Calculated properties

amorphous multicomponent oxide with In, Ga and Zn cations in a mole ratio of 1:4:1, Ga atom (neighbours O at 1.81, 1.85 and 1.86 Å; H at 1.62 Å; nearest metal Ga at 2.95 Å; 1.62 Å from the defect) at an O vacancy holding two H (charge 0; as two H on metals; the missing O was bonded to 3 Ga and 1 Zn; nearest metals Ga at 1.7 Å, Ga at 2.0 Å, Ga at 2.4 Å, Zn at 2.7 Å and Ga at 3.5 Å); r2SCAN (remark: such values missed their lab check; a learned potential made the glass); ⁷¹Ga quadrupole coupling constant (C_Q): -16.8 MHz; electric field gradient asymmetry parameter: 0.70
amorphous Ga-Zn oxide (Ga:Zn = 5:1), Ga atom (bonded to 4 O at 1.79 to 1.89 Å) (the lower in coupling of 2 such), defect-free, quenched sample 6; r2SCAN (remark: such values missed their lab check; a learned potential made the glass); ⁷¹Ga quadrupole coupling constant (C_Q): -21.5 MHz; electric field gradient asymmetry parameter: 0.77
amorphous In-Ga-O with In:Ga = 1:5, Ga atom (bonded to 5 O; 3.87 Å from the defect) at an O vacancy holding one H (charge +1; as H on metal; the missing O was bonded to 1 In and 2 Ga; nearest metals Ga at 1.7 Å, Ga at 1.8 Å, In at 2.6 Å, Ga at 3.3 Å and In at 3.7 Å); LAK on r2SCAN geometries (remark: such values missed their lab check; a learned potential made the glass); ⁷¹Ga quadrupole coupling constant (C_Q): 15.0 MHz
amorphous Ga-Zn-O with Ga:Zn = 2:1, Ga atom (bonded to 4 O; 3.74 Å from the defect) at interstitial H (charge -1; as a hydroxyl; nearest metals Ga at 2.4 Å, Zn at 2.7 Å, Ga at 2.8 Å, Ga at 3.0 Å and Ga at 3.0 Å); r2SCAN (remark: such values missed their lab check; a learned potential made the glass; metals trap two of the electrons); ⁷¹Ga quadrupole coupling constant (C_Q): 17.8 MHz; electric field gradient asymmetry parameter: 0.28
amorphous In-Ga-O with In:Ga = 1:2, Ga atom (bonded to 4 O at 1.81 to 1.91 Å) (the higher in coupling of 2 such), defect-free, melt-quenched sample 4; r2SCAN (remark: such values missed their lab check; a learned potential made the glass); ⁷¹Ga quadrupole coupling constant (C_Q): 18.7 MHz; electric field gradient asymmetry parameter: 0.78
amorphous Ga-Zn-O with Ga:Zn = 1:1, Ga atom (with a share of the trapped electrons; neighbours O at 1.86, 1.91 and 1.91 Å; nearest metal Zn at 2.57 Å; 1.55 Å from the defect) at an O vacancy (charge 0; the missing O was bonded to 1 Ga and 2 Zn; nearest metals Ga at 1.5 Å, Zn at 1.6 Å, Zn at 1.7 Å, Zn at 3.5 Å and Zn at 3.6 Å); HSE06 on r2SCAN geometries (remark: such values missed their lab check; a learned potential made the glass); ⁷¹Ga quadrupole coupling constant (C_Q): -22.6 MHz; electric field gradient asymmetry parameter: 0.47
amorphous Ga2O3, Ga atom (bonded to 4 O; 3.34 Å from the defect) at interstitial H (charge +1; as a hydroxyl; nearest metals Ga at 2.4 Å, Ga at 2.4 Å, Ga at 2.8 Å, Ga at 3.0 Å and Ga at 3.3 Å); HSE06 on r2SCAN geometries (remark: such values missed their lab check; a learned potential made the glass); ⁷¹Ga quadrupole coupling constant (C_Q): 10.5 MHz